{"formula": "fluorite-type CoSi2", "sg": "Fm-3m", "xc": "LDA", "density of states within about 0.2 eV of the Fermi level [states/eV per atom]": 0.338, "mean Fermi velocity [10⁵ m/s]": 7.601}